Computed values

## monoclinic ZrO2 (P21/c), Cu on Zr's site, charge 0, spin 1/2, about C1 symmetry, nucleus: Zr with 7 O at 2.04 to 2.27 Å, 4.74 Å from the atom with the most spin
r²SCAN on HSE06 geometries results
remark: not checked against measurements
quadrupole coupling eQVzz/h of ⁹¹Zr: -38.5 MHz